Calculations on triclinic PtRbH₂Cl₈ (P1̄) with r2SCAN+rVV10 yield a SOC-corrected cohesive energy of 2.65 eV/atom.

With DFT-r2SCAN, we obtain for CaWON2 (Pmc21) a SOC-corrected cohesive energy of 5.98 eV/atom.

Calculations on monoclinic platinum(II) sulfate (PtSO₄) (Cc) with r2SCAN+rVV10 yield a SOC-corrected cohesive energy of 4.30 eV/atom.

With DFT-r2SCAN, we obtain for trigonal rubidium aluminum tungstate (RbAlW₂O₈) (P3̄m1) a SOC-corrected cohesive energy of 6.07 eV/atom.